Calculated properties

We ran HSE06 on r2SCAN+rVV10 geometries on m-phase HfO2 with P21/c symmetry (clamped to the polar phase's (011) plane at 0% biaxial strain, in its own lowest orientation) (remark: not checked against measurements) and found that its ΔE relative to the polar Pca2_1 film is 22.1 meV per formula unit.